Simulation summary

lithium chromium oxide Li2CrO3 (space group C2/c, monoclinic); r2SCAN+U shifted to the HSE06 gap; direct-transition absorption onset at α = 1 × 10⁴ cm⁻¹: 3.63 eV; calculated absorption onset energy minus bandgap: 0.11 eV; direct-transition absorption onset at α = 10 × 10⁴ cm⁻¹: 4.55 eV; optical absorption coefficient for vertical transitions at a wavelength of 589 nm: 0.00 per μm; ideal solar cell efficiency for a 0.5 μm thick absorber with direct absorption only: 0.7 %
Ce2AlVO6 (space group P21/c); r2SCAN+U shifted to the HSE06 gap; direct-transition absorption onset at α = 1 × 10⁴ cm⁻¹: 2.80 eV; calculated absorption onset energy minus bandgap: 0.13 eV; direct-transition absorption onset at α = 10 × 10⁴ cm⁻¹: 2.94 eV; optical absorption coefficient for vertical transitions at a wavelength of 589 nm: 0.00 per μm; ideal solar cell efficiency for a 0.5 μm thick absorber with direct absorption only: 5.3 %
K3Eu(PO4)2 (space group P21/m, monoclinic); r2SCAN shifted to the HSE06 gap; direct-transition absorption onset at α = 1 × 10⁴ cm⁻¹: 2.90 eV; calculated absorption onset energy minus bandgap: 0.06 eV; direct-transition absorption onset at α = 10 × 10⁴ cm⁻¹: 3.00 eV; optical absorption coefficient for vertical transitions at a wavelength of 589 nm: 0.00 per μm; ideal solar cell efficiency for a 0.5 μm thick absorber with direct absorption only: 5.8 %
gallium aluminum nitride Ga2AlN3 (space group Imm2, orthorhombic); r2SCAN shifted to the HSE06 gap; direct-transition absorption onset at α = 1 × 10⁴ cm⁻¹: 3.81 eV; calculated absorption onset energy minus bandgap: 0.04 eV; direct-transition absorption onset at α = 10 × 10⁴ cm⁻¹: 4.67 eV; optical absorption coefficient for vertical transitions at a wavelength of 589 nm: 0.00 per μm; ideal solar cell efficiency for a 0.5 μm thick absorber with direct absorption only: 0.3 %
Ca3Fe2Mo2O12 (space group P1); r2SCAN+U shifted to the HSE06 gap; direct-transition absorption onset at α = 1 × 10⁴ cm⁻¹: 3.10 eV; calculated absorption onset energy minus bandgap: 0.13 eV; direct-transition absorption onset at α = 10 × 10⁴ cm⁻¹: 3.33 eV; optical absorption coefficient for vertical transitions at a wavelength of 589 nm: 0.00 per μm; ideal solar cell efficiency for a 0.5 μm thick absorber with direct absorption only: 3.3 %
CaYb(CN2)I2 (space group Cm, monoclinic); r2SCAN+rVV10 shifted to the HSE06 gap; direct-transition absorption onset at α = 1 × 10⁴ cm⁻¹: 3.13 eV; calculated absorption onset energy minus bandgap: 0.06 eV; direct-transition absorption onset at α = 10 × 10⁴ cm⁻¹: 3.37 eV; optical absorption coefficient for vertical transitions at a wavelength of 589 nm: 0.00 per μm; ideal solar cell efficiency for a 0.5 μm thick absorber with direct absorption only: 3.3 %
Pr2SiO4(CO3) (space group P-1, triclinic); r2SCAN shifted to the HSE06 gap (remark: 4f levels left out); direct-transition absorption onset at α = 1 × 10⁴ cm⁻¹: 6.65 eV; calculated absorption onset energy minus bandgap: 0.35 eV; direct-transition absorption onset at α = 10 × 10⁴ cm⁻¹: 7.35 eV; optical absorption coefficient for vertical transitions at a wavelength of 589 nm: 0.00 per μm; ideal solar cell efficiency for a 0.5 μm thick absorber with direct absorption only: 0.0 %
potassium cadmium hydride K3CdH5 (space group I4/mcm, tetragonal); r2SCAN shifted to the HSE06 gap; direct-transition absorption onset at α = 1 × 10⁴ cm⁻¹: 4.61 eV; calculated absorption onset energy minus bandgap: 0.04 eV; direct-transition absorption onset at α = 10 × 10⁴ cm⁻¹: 5.17 eV; optical absorption coefficient for vertical transitions at a wavelength of 589 nm: 0.00 per μm; ideal solar cell efficiency for a 0.5 μm thick absorber with direct absorption only: 0.0 %
Ca3Be2TiSi2As6O20 (space group P-3c1, trigonal); r2SCAN shifted to the HSE06 gap; direct-transition absorption onset at α = 1 × 10⁴ cm⁻¹: 3.99 eV; calculated absorption onset energy minus bandgap: 0.02 eV; direct-transition absorption onset at α = 10 × 10⁴ cm⁻¹: 4.56 eV; optical absorption coefficient for vertical transitions at a wavelength of 589 nm: 0.00 per μm; ideal solar cell efficiency for a 0.5 μm thick absorber with direct absorption only: 0.0 %
sodium molybdenum chloride NaMo6Cl13 (space group P-1, triclinic); r2SCAN+U+rVV10 shifted to the HSE06 gap; direct-transition absorption onset at α = 1 × 10⁴ cm⁻¹: 3.62 eV; calculated absorption onset energy minus bandgap: 0.06 eV; direct-transition absorption onset at α = 10 × 10⁴ cm⁻¹: 3.69 eV; optical absorption coefficient for vertical transitions at a wavelength of 589 nm: 0.00 per μm; ideal solar cell efficiency for a 0.5 μm thick absorber with direct absorption only: 0.8 %
CmIO5 (space group C2/c, monoclinic); r2SCAN shifted to the HSE06 gap; direct-transition absorption onset at α = 1 × 10⁴ cm⁻¹: 3.01 eV; calculated absorption onset energy minus bandgap: 0.16 eV; direct-transition absorption onset at α = 10 × 10⁴ cm⁻¹: 3.53 eV; optical absorption coefficient for vertical transitions at a wavelength of 589 nm: 0.00 per μm; ideal solar cell efficiency for a 0.5 μm thick absorber with direct absorption only: 4.3 %
BaH6F8 (space group P-62c, hexagonal); r2SCAN shifted to the HSE06 gap; direct-transition absorption onset at α = 1 × 10⁴ cm⁻¹: 10.34 eV; calculated absorption onset energy minus bandgap: 0.23 eV; direct-transition absorption onset at α = 10 × 10⁴ cm⁻¹: 10.96 eV; optical absorption coefficient for vertical transitions at a wavelength of 589 nm: 0.00 per μm; ideal solar cell efficiency for a 0.5 μm thick absorber with direct absorption only: 0.0 %